According to hybrid DFT (HSE06), the phosphorus-yttrium pair (P$_{Ge}$–Y$_{Ge}$) in alpha-quartz GeO$_{2}$ (space group P3$_{1}$21) (q = +1, S = 1/2, approximately C1 symmetry) (remark: a lower, rearranged state exists) has a total spin population on the Ge atoms of -0.01 electrons, a total spin population on the O atoms of 1.02 electrons, a total spin population on the P atoms of 0.00 electrons and a total spin population on the Y atoms of -0.01 electrons.
At the PBEsol on HSE06 geometries level, the germanium-germanium pair (Ge$_{La}$–Ge$_{La}$) in hexagonal La$_{2}$O$_{3}$ (space group P$\bar{3}$m1) (q = -1, S = 1/2, approximately C1 symmetry) (remark: this charge is never the stable one) shows a total spin population on the Ge atoms of 0.45 electrons, a total spin population on the La atoms of 0.06 electrons and a total spin population on the O atoms of 0.48 electrons.